Computed values

Crystal  Case  Functional  Remark  Core-level Zn 2p binding-energy shift (relative to its element's mean in the defect-free film) [eV]
amorphous InGaZnO4 (cooled at 3 K/ps)  Zn atom (neighbours O at 1.88, 1.89, 2.01 and 2.36 Å; nearest metal In at 3.13 Å), defect-free, quenched sample 3  HSE06 ΔSCF on r²SCAN geometries  not checked against measurements; a learned potential made the glass  0.16